At the r2SCAN meta-GGA level, a Zn atom (bonded to 5 O; 3.39 Å from the defect) at interstitial H (charge -1; as H on metal; nearest metals In at 1.9 Å, Ga at 2.0 Å, Zn at 2.6 Å, Ga at 3.1 Å and Zn at 3.4 Å) in amorphous InGaZnO4 (remark: such values missed their lab check; a learned potential made the glass; usually not the lowest form at this charge) shows a ⁶⁷Zn quadrupolar coupling constant C_Q of 20.1 MHz and an EFG asymmetry parameter η of 0.11.
At the r2SCAN+rVV10 level, the etch step (*O)2Si(CH3)2 + H2O(g) → (*O)2Si(CH3)(OH) + CH4(g) (H2O replacing CH3) on SiO2 (amorphous, Si-CH3 coverage 4.1 nm⁻²) (at the Si that starts bonded to O at 1.64, O at 1.65, C at 1.84 and C at 1.85 Å, whose 1.85 Å bond breaks, 1.45 nm² cell) (remark: not checked against measurements; may include the release of crowding strain; one patch of a glass that a learned potential made; one site of one small amorphous model) shows an E_rxn (non-interacting products minus non-interacting reactants) of -1.23 eV and a ΔE (separated reactants → adsorbed products) of -1.50 eV.